Experimentally, unstrained SiO2 (α-quartz, P3121) has a band gap of 8.9 eV. At the DFT (PBEsol) level, high quartz (silicon dioxide) (ε_biax = +3% in the (0001) plane, all other strains zero) shows a computed band gap of 5.13 eV.

At the DFT (PBE) level, PdMnSi (P-62m) (on the lattice of NbMnSi) shows a computed band gap of 0.00 eV.